Computed values

crystal  symmetry  case  theory  remark  result
c-Si  -  interstitial vanadium, spin-polarized, total moment 3 μB at charge state +2 and 4 μB at charge state +1  DD-r2SCAN  this level is far from its measurements; such values missed their lab check  relaxation energy (charge +2, from the geometry of charge +1) 0.02 eV; Huang Rhys factor (charge +2, from the geometry of charge +1) 0.58; effective phonon energy (charge +2, along the +2/+1 configuration coordinate) 32 meV; relaxation energy (charge +1, from the geometry of charge +2) 0.02 eV; Huang Rhys factor (charge +1, from the geometry of charge +2) 0.57; effective phonon energy (charge +1, along the +2/+1 configuration coordinate) 32 meV
TiP-type HfP  -  r2SCAN lattice parameters and atomic positions  r2SCAN + spin-orbit coupling  -  ballistic conductance per area (across the (0001) plane) 0.196 ×10¹⁵ S/m²; ballistic conductance per area (across the (10-10) plane) 0.273 ×10¹⁵ S/m²; ballistic conductance per area (across the (11-20) plane) 0.281 ×10¹⁵ S/m²; ballistic conductance per area (across the (10-11) plane) 0.271 ×10¹⁵ S/m²
monoclinic ZrO2  P21/c  N on O's site next to a vacancy of O, in the lowest form on its migration path  GGA-PBEsol  a rival form or path lies close; not checked against measurements  lowest principal value of the elastic dipole (positive if it expands the crystal) (charge -1, Fermi level at the valence band top) -0.8 eV; middle principal value of the elastic dipole (positive if it expands the crystal) (charge -1, Fermi level at the valence band top) 0.2 eV; highest principal value of the elastic dipole (positive if it expands the crystal) (charge -1, Fermi level at the valence band top) 5.5 eV
amorphous In-Ga-O with In:Ga = 3:1  -  Ga atom (bonded to 4 O; 3.07 Å from the defect) at interstitial H (charge -1; as H on metal; nearest metals Ga at 1.5 Å, Ga at 3.0 Å, In at 3.0 Å, Ga at 3.1 Å and Ga at 3.2 Å)  LAK on r2SCAN geometries  such values missed their lab check; a learned potential made the glass; usually not the lowest form at this charge  quadrupole coupling C_Q of ⁷¹Ga 24.2 MHz
gas-phase reaction SiH2(NEt2)2 → SiH2(NHEt)(NEt2) + C2H4  -  -  PBE0-D3(BJ)  not checked against measurements  activation enthalpy at 298 K (one step) 281.0 kJ/mol; activation entropy at 298 K and 1 bar (one step) -14 J/(mol K)
reaction SiCl* → Cl* + Si* on Si-terminated tetragonal MoSi2(112) precovered with 4.8 Si per nm²  -  supercell area of 1.24 nm²  RPBE//rev-vdW-DF2  not checked against measurements; an adsorbed state may be short-lived  reaction energy (each species adsorbed separately) -0.06 eV
Be  P63/mmc  cleavage on the (01-12) plane  r2SCAN meta-GGA  this method missed its lab check; leaves out plastic flow and lattice trapping  Griffith mode-I fracture toughness (lowest over the crack front's directions) 1.24 MPa m^0.5; Griffith mode-I fracture toughness (highest over the crack front's directions) 1.26 MPa m^0.5
second intermediate in the aqueous cleavage of the Si-N bond of Si(OSiH3)(NH2)2-NHSiH3 (a cluster model of silicon oxynitride) by acid hydrolysis with H3O⁺  -  3 further explicit waters, etchant at 1 mol/L, associative path; at this point: adduct  ωB97M-V/SMD//B3LYP-D4  -  Si-N Wiberg bond order (bond to the leaving group) 0.77; intrinsic atomic orbital charge on the central Si 1.77 e; intrinsic atomic orbital charge on the leaving N -1.18 e
monoclinic HfO₂  P2₁/c, No. 14  Te on the O site (Te_O), at the O site with 3 Hf neighbors (average distance 2.08 Å), spin moment 1 μB in the +1 charge state and 0 μB in the 0 charge state  HSE06 hybrid DFT  it has rearranged away from the named sites; one charge is never the lowest (negative U); such values missed their lab check  emission width at 0 K (electron capture at charge +1) 0.50 eV
initially bare AlN(10-10), after adsorbing 2.2 Cl per nm²  -  reaction 1/2 Cl2(g) → Cl(surface), 0.93 nm² cell  HSE06//r2SCAN+rVV10  not checked against measurements  mean reaction energy (from zero up to this coverage) -1.63 eV
gas-phase reaction [BMe2(OAc)]2 → 2 BMe2(OAc)  -  -  ωB97M(2)//PBE0-D3(BJ)  not checked against measurements  dissociation enthalpy at 298 K 53.9 kJ/mol
CF₄ on Co(0001)  -  -  detailed balance with unit sticking on rev-vdW-DF2  this method missed its lab check on binding energies  log10 of the desorption rate constant in s⁻¹ (200 °C) 13.5; log10 of the desorption rate constant in s⁻¹ (300 °C) 13.6; log10 of the desorption rate constant in s⁻¹ (400 °C) 13.6
C54 TiSi2  Fddd  Zn migration by the vacancy mechanism, path: the lowest for long-range travel along one line, on Ti's site, paired with a vacancy of Ti  r2SCAN meta-GGA  not checked against measurements  lowest principal value of the saddle's elastic dipole less the ground state's orientation average (positive if it expands the crystal) 2.0 eV; middle principal value of the saddle's elastic dipole less the ground state's orientation average (positive if it expands the crystal) 12.3 eV; highest principal value of the saddle's elastic dipole less the ground state's orientation average (positive if it expands the crystal) 17.0 eV
InGaZnO₄ (amorphous, quench rate = 270 K/ps)  -  metal with a share of the trapped electrons at an O vacancy (charge 0)  HSE06 on r2SCAN geometries  such values missed their lab check; a learned potential made the glass; some sites aren't minima in HSE06; some sites include a lasting rearrangement of the glass  size of the quadrupole coupling C_Q of ⁶⁷Zn (mean over 11 sites where that is Zn) 26.1 MHz; size of the quadrupole coupling C_Q of ⁶⁷Zn (lowest of 11 sites where that is Zn) 9.6 MHz; size of the quadrupole coupling C_Q of ⁶⁷Zn (highest of 11 sites where that is Zn) 47.8 MHz; scatter (1σ) of the size of the quadrupole coupling C_Q of ⁶⁷Zn (over 11 sites where that is Zn) 12.8 MHz
gas-phase ion-pair formation e⁻ + TiCl(OMe) → TiCl⁺ + OCH3⁻ + e⁻  -  -  B2GP-PLYP-D3(BJ)//ωB97X-D3(BJ)  not checked against measurements  thermochemical threshold energy at 0 K 10.41 eV
cyclo-C(CHCH₃)CHCHCHCHCH_ads at the Mo(111) surface  -  -  rev-vdW-DF2  -  shortest bond from adsorbate C to surface Mo 2.31 Å; shortest bond from adsorbate H to surface Mo 2.15 Å; longest C-C bond length within the adsorbate 1.53 Å